{"formula": "SnSO", "sg": "P21212", "xc": "optB86b-vdW", "density of states within about 0.4 eV of the Fermi level [states/eV per atom]": 0.082}
{"formula": "ZrWSn2Se3S5", "sg": "P1", "xc": "r²SCAN", "density of states within about 0.4 eV of the Fermi level [states/eV per atom]": 0.357}
{"formula": "monoclinic Ba1 La1 Si2 Zn2", "sg": "C2/m", "xc": "PBEsol", "density of states within about 0.4 eV of the Fermi level [states/eV per atom]": 0.537}
{"formula": "tetragonal Al3 Ga1 Ge4 Mn4", "sg": "I4mm", "xc": "PBEsol+SOC", "density of states within about 0.4 eV of the Fermi level [states/eV per atom]": 0.522, "largest spin moment on one atom [μB]": 2.136, "largest orbital moment on one atom, in size [μB]": 0.024}
{"formula": "orthorhombic B2 Pt1 Rh1", "sg": "F222", "xc": "r²SCAN+SOC", "density of states within about 0.4 eV of the Fermi level [states/eV per atom]": 0.459}
{"formula": "tetragonal La2 Nb1 Ru6 Ta3", "sg": "I4mm", "xc": "PBEsol", "density of states within about 0.4 eV of the Fermi level [states/eV per atom]": 0.627, "shear modulus (Hill average) [GPa]": 62.24, "Young's modulus (Hill average) [GPa]": 164.4, "highest zone-centre vibration of the computed cell [cm⁻¹]": 234.0, "Poisson's ratio (Hill average)": 0.321, "longitudinal speed of sound in a polycrystal [km/s]": 4.434}
{"formula": "triclinic Ag1 I6 Sr1", "sg": "P-1", "xc": "PBEsol", "density of states within about 0.4 eV of the Fermi level [states/eV per atom]": 0.373, "shear modulus (Hill average) [GPa]": 3.77, "Young's modulus (Hill average) [GPa]": 9.95, "highest zone-centre vibration of the computed cell [cm⁻¹]": 162.2, "Poisson's ratio (Hill average)": 0.319, "longitudinal speed of sound in a polycrystal [km/s]": 1.745}
{"formula": "tetragonal In1 Mg9 Sn2", "sg": "P4/mmm", "xc": "SG4", "density of states within about 0.4 eV of the Fermi level [states/eV per atom]": 0.386}
{"formula": "orthorhombic Ir5 V1", "sg": "Cmmm", "xc": "HSE06", "density of states within about 0.4 eV of the Fermi level [states/eV per atom]": 0.509}
{"formula": "trigonal Pt3 Se10 Sn1 Zr1", "sg": "P3m1", "xc": "optB88-vdW", "density of states within about 0.4 eV of the Fermi level [states/eV per atom]": 0.186}
{"formula": "monoclinic Ag1 Ba1 Y1 Zn3", "sg": "Cc", "xc": "PBEsol", "density of states within about 0.4 eV of the Fermi level [states/eV per atom]": 0.746, "highest zone-centre vibration of the computed cell [cm⁻¹]": 179.6, "energy of mixing from BaYZn4 and BaYAg4 in the Immm structure [meV/atom]": -2.487}
{"formula": "orthorhombic O1 Zr2", "sg": "Pnnm", "xc": "HSE06", "density of states within about 0.4 eV of the Fermi level [states/eV per atom]": 0.314}
{"formula": "WMoSi4C6", "sg": "P3m1", "xc": "r²SCAN", "density of states within about 0.4 eV of the Fermi level [states/eV per atom]": 0.290}
{"formula": "orthorhombic Cu2 Ni1 P4 Pt1 Sr4", "sg": "Imm2", "case": "+2% biaxial strain in the (001) plane, other dimensions held", "xc": "r²SCAN+SOC", "remark": "doubtful", "density of states within about 0.4 eV of the Fermi level [states/eV per atom]": 0.315}
{"formula": "tetragonal Al3 B1 W8", "sg": "P422", "xc": "BLYP", "density of states within about 0.4 eV of the Fermi level [states/eV per atom]": 0.660}
{"formula": "orthorhombic Ir1 Mo1 Ni1 W1", "sg": "Fmmm", "xc": "PBEsol", "density of states within about 0.4 eV of the Fermi level [states/eV per atom]": 0.725, "shear modulus (Hill average) [GPa]": 144.2, "Young's modulus (Hill average) [GPa]": 374.6, "highest zone-centre vibration of the computed cell [cm⁻¹]": 248.5, "energy of mixing from Mo2IrNi and W2IrNi in the Pmmm structure [meV/atom]": -3.273, "Poisson's ratio (Hill average)": 0.299}